Calculated properties

VTaMnGe [No. 216] (at the lattice parameters of VCrMnGe) was studied in LDA, where its DOS within ~0.2 eV of EF equals 0.955 states/eV per atom, its mean carrier speed at the Fermi energy equals 3.047 10⁵ m/s and its maximum local spin moment equals 0.000 Bohr magnetons.